Simulation summary

Q: What does r2SCAN+rVV10 give for orthorhombic RbAu2PS4 in I222?
A: The band centre from the valence band top (filled shells, S 3p) is -3.48 eV.

Q: What does r2SCAN+rVV10 give for orthorhombic CsLiThS3 in Cmcm?
A: The electrons per atom (filled shells, Cs 5p) is 6.0, the band centre from the valence band top (filled shells, Cs 5p) is -7.07 eV, the electrons per atom (filled shells, Th 6d) is 2.3, the electrons per atom (filled shells, Th 5f) is 0.7, the band centre from the valence band top (filled shells, Th 5f) is -0.69 eV and the electrons per atom (filled shells, S 3p) is 4.9.